Simulation summary

When Co at the Σ3 symmetric tilt boundary with (111) boundary plane and [1-10] tilt axis in fcc Cu (solute coverage of one atom per 0.66 nm²) is calculated with DFT-PBEsol (remark: only its sign in r2SCAN was checked against measurements), the Δ(2γ_int) per solute atom in the Rice-Wang model, solute at its most stable site on either fracture surface (negative = embrittling) is 0.04 eV.
We ran LDA on r2SCAN+rVV10 geometries on Ta dopant on the Ga sublattice at the (10-10)-plane 180° domain wall in wurtzite GaN (zigzag IDB*, defect charge +2 e, 1 defect/99 Å² of domain wall) (remark: not checked against measurements; uncorrected for its images' field, which can attract the wall) and found that its defect–domain-wall binding energy (positive = attractive) is 0.204 eV and its abs(E_domain 1 − E_domain 2) of the defect is 0.000 eV.